{"formula": "TiFeO4", "sg": "C222", "case": "-1.5% uniaxial strain along [110]", "xc": "GGA-PBEsol", "DOS near EF (about ±0.4 eV) [states/eV per atom]": 0.403, "maximum local spin moment [Bohr magnetons]": 2.055, "strain energy Es [meV per atom]": 1.203, "uniaxial stress (+ tensile, − compressive) [GPa]": -2.175}
{"formula": "HfNb3O8", "sg": "Pmmm", "xc": "r2SCAN meta-GGA", "DOS near EF (about ±0.4 eV) [states/eV per atom]": 0.410}
{"formula": "TaMo3S8 (tantalum molybdenum sulfide)", "sg": "No. 44", "xc": "GFN1-xTB (tight binding)", "remark": "doubtful: it relaxed to a cell whose proportions differ from the given one's by over 8%", "DOS near EF (about ±0.4 eV) [states/eV per atom]": 0.338, "polycrystalline shear modulus in the Voigt-Reuss-Hill approximation [GPa]": 25.37, "E_Hill [GPa]": 66.08, "polycrystalline Poisson's ratio ν (Hill average)": 0.302}
{"formula": "Ni11Ge2Se4", "sg": "No. 99", "case": "(001) plane strained biaxially by +1.2%", "xc": "DFT-LDA", "DOS near EF (about ±0.4 eV) [states/eV per atom]": 0.724}
{"formula": "ZrMoO4 (zirconium molybdenum oxide)", "sg": "No. 4", "case": "+1.5% axial strain in the [001] direction", "xc": "r2SCAN+rVV10", "DOS near EF (about ±0.4 eV) [states/eV per atom]": 0.361}
{"formula": "Fe-Mo compound FeMo2", "sg": "No. 164", "case": "P-3m1 ordering, 50% unlike pairs", "xc": "DFT-LDA", "DOS near EF (about ±0.4 eV) [states/eV per atom]": 0.886, "spin polarisation near the Fermi level [%]": 12.24, "maximum local spin moment [Bohr magnetons]": 2.134}
{"formula": "Nb2WTiO8 (niobium tungsten titanium oxide)", "sg": "No. 47", "xc": "r2SCAN meta-GGA", "DOS near EF (about ±0.4 eV) [states/eV per atom]": 0.500}
{"formula": "ordered HfS0.5Se0.75Te0.75", "sg": "No. 156", "xc": "DFT-LDA", "remark": "doubtful", "DOS near EF (about ±0.4 eV) [states/eV per atom]": 0.181}
{"formula": "Hf5NbC6 (hafnium niobium carbide)", "sg": "No. 12", "case": "+2.4% (001) biaxial strain, out-of-plane dimension fixed", "xc": "r2SCAN meta-GGA", "DOS near EF (about ±0.4 eV) [states/eV per atom]": 0.170, "strain energy Es [meV per atom]": 27.13, "⟨σ∥⟩ (tension positive) [GPa]": 14.29}
{"formula": "Zr10CrSb5 (zirconium chromium antimonide)", "sg": "No. 97", "case": "-1% axial strain in the [110] direction", "xc": "GGA-PBEsol", "DOS near EF (about ±0.4 eV) [states/eV per atom]": 0.839, "strain energy Es [meV per atom]": 1.394, "uniaxial stress (+ tensile, − compressive) [GPa]": -2.082}
{"formula": "Sn4Pb9Si3", "sg": "P3m1", "xc": "DFT-LDA", "DOS near EF (about ±0.4 eV) [states/eV per atom]": 0.286}
{"formula": "skutterudite LaRu4P12", "case": "(111) plane strained biaxially by -0.8%", "xc": "GGA-PBEsol", "DOS near EF (about ±0.4 eV) [states/eV per atom]": 0.201, "strain energy Es [meV per atom]": 2.287, "⟨σ∥⟩ (tension positive) [GPa]": -2.950}
{"formula": "Co3Ni2Si10 (cobalt nickel silicide)", "sg": "No. 12", "case": "uniaxial [010] strain of +3%, laterally clamped", "xc": "GGA-PBE", "DOS near EF (about ±0.4 eV) [states/eV per atom]": 0.242, "uniaxial stress (+ tensile, − compressive) [GPa]": 7.828}
{"formula": "RuIr2NbO8 (ruthenium iridium niobium oxide)", "sg": "No. 44", "xc": "GGA-PBEsol", "DOS near EF (about ±0.4 eV) [states/eV per atom]": 0.416}
{"formula": "Co2Ag3Cu11", "sg": "P3m1", "case": "-1.6% uniaxial strain along [0001]", "xc": "DFT-LDA", "DOS near EF (about ±0.4 eV) [states/eV per atom]": 0.510, "spin polarisation near the Fermi level [%]": -37.15, "maximum local spin moment [Bohr magnetons]": 1.507, "strain energy Es [meV per atom]": 2.302, "uniaxial stress (+ tensile, − compressive) [GPa]": -3.847}
{"formula": "V4C3Si", "sg": "No. 194", "case": "fixed Nb4C3Si cell", "xc": "r2SCAN meta-GGA", "DOS near EF (about ±0.4 eV) [states/eV per atom]": 0.869}
{"formula": "NiO (nickel oxide)", "sg": "No. 129", "xc": "vdW-DF-C09", "DOS near EF (about ±0.4 eV) [states/eV per atom]": 0.839}
{"formula": "VZr", "sg": "Pm-3m", "case": "+1.2% uniaxial strain along [001]", "xc": "GGA-PBEsol", "remark": "doubtful", "DOS near EF (about ±0.4 eV) [states/eV per atom]": 1.204}
{"formula": "PtNi3PbSi", "sg": "P3m1", "xc": "GGA-PBEsol", "DOS near EF (about ±0.4 eV) [states/eV per atom]": 0.573}
{"formula": "Hf3CN2", "sg": "No. 164", "xc": "PW91", "DOS near EF (about ±0.4 eV) [states/eV per atom]": 0.241}
{"formula": "TiNbO4", "sg": "Pmn21", "case": "-2.4% biaxial strain in the (100) plane", "xc": "GGA-PBEsol", "DOS near EF (about ±0.4 eV) [states/eV per atom]": 0.484, "strain energy Es [meV per atom]": 16.46, "⟨σ∥⟩ (tension positive) [GPa]": -9.431}
{"formula": "Nb3TaC3Si", "sg": "P3m1", "xc": "GGA-PBEsol", "DOS near EF (about ±0.4 eV) [states/eV per atom]": 0.434}
{"formula": "TaMo5N6 (tantalum molybdenum nitride)", "sg": "No. 12", "case": "under 6 GPa", "xc": "GGA-PBEsol", "DOS near EF (about ±0.4 eV) [states/eV per atom]": 0.424}
{"formula": "gamma′-Fe4N", "case": "spin-restricted", "xc": "PW91", "DOS near EF (about ±0.4 eV) [states/eV per atom]": 2.104}